{"formula": "PbZnSe2", "sg": "#123", "xc": "PET-OMat-S (machine-learned potential)", "shear modulus (Hill average) [GPa]": 24.82, "Young's modulus (Hill average) [GPa]": 63.81, "elastic constant C11 [GPa]": 81.45, "elastic constant C12 [GPa]": 45.76, "elastic constant C13 [GPa]": 21.16, "elastic constant C33 [GPa]": 107.2}